First-principles data

r2SCAN gives Ho2Cr2C3 in C2/m an elastic constant (C44) of 59.2 GPa, an elastic constant (C55) of 93.0 GPa, an elastic constant (C66) of 100 GPa, an elastic constant (C15) of -33.5 GPa, an elastic constant (C25) of 11.8 GPa and an elastic constant (C35) of 27.7 GPa.
r2SCAN gives cubic titanium rhodium silicide Ti₄Rh₇Si₆ in Im3̄m a wavelength (dip in reflectance) of 410 nm and a reflectance (dip in reflectance) of 48 %.
r2SCAN predicts that KEu(SO4)F in P-1 has a calculated band gap of 0.96 eV.
r²SCAN+U gives tetragonal potassium cadmium iron oxide K₂CdFeO₄ in I4̄ a hole mass (in the ab plane) of 4.3 m_e and a hole mass (along c) of 22 m_e.